First-principles data

r2SCAN+rVV10 run on (0001) rhombohedral SnHfN2 surface in R3m (remark: may be polar) finished: E_surf = 0.5 J/m2
r2SCAN+rVV10 run on (210) FeSi-type CoSi surface, spin polarization neglected finished: E_surf = 2.6 J/m2
r2SCAN meta-GGA run on Ca3AlAs3 in Pnma, (001) surface finished: E_surf = 0.6 J/m2
r2SCAN meta-GGA run on Sm4RhSn4 in C2/m, (001) surface finished: E_surf = 0.9 J/m2
r2SCAN meta-GGA run on (010) triclinic Sc2SiO5 surface in P-1 finished: E_surf = 1.1 J/m2
r2SCAN meta-GGA run on (112) tetragonal NbAs surface in I41md finished: E_surf = 1.9 J/m2
r2SCAN meta-GGA run on (011) orthorhombic Cu2AgBa3S3F3 surface in Pmmn finished: E_surf = 0.5 J/m2
r2SCAN+rVV10 run on (20-1) monoclinic CuBa2P2 surface in C2/m finished: E_surf = 0.5 J/m2
r2SCAN+rVV10 run on (010) monoclinic Al5As3Se3 surface in Cm finished: E_surf = 0.7 J/m2
r2SCAN meta-GGA run on (10-11) hexagonal MnNbSi surface in P-62m finished: E_surf = 2.4 J/m2
r2SCAN meta-GGA run on (20-21) hexagonal InNiLa3S7 surface in P63 (remark: may be polar) finished: E_surf = 0.7 J/m2
r2SCAN meta-GGA run on (111) tetragonal KAlC2N4 surface in P-4n2 finished: E_surf = 0.5 J/m2
r2SCAN meta-GGA run on (010) orthorhombic IrRu7O16 surface in Immm finished: E_surf = 1.3 J/m2
r2SCAN meta-GGA run on MgZn3O4 in Pmn21, (120) surface finished: E_surf = 1.2 J/m2
r2SCAN meta-GGA run on (021) orthorhombic WZr3C4 surface in Cmmm finished: E_surf = 1.5 J/m2
r2SCAN meta-GGA run on MnCo8 in I4/mmm, (100) surface finished: E_surf = 2.5 J/m2